Simulation summary

[r2SCAN+rVV10] triclinic PtC10N2H10Cl2 (P-1): cohesive energy with spin-orbit coupling = 4.85 eV/atom
[r2SCAN+rVV10] La2PTe (R-3m): electrons per atom (filled shells, La 5d) = 2.0, electrons per atom (filled shells, La 4f) = 0.2, band centre from the Fermi level (filled shells, La 4f) = -2.30 eV, electrons per atom (filled shells, P 3p) = 3.8, band centre from the Fermi level (filled shells, P 3p) = -2.62 eV, electrons per atom (filled shells, Te 5s) = 1.6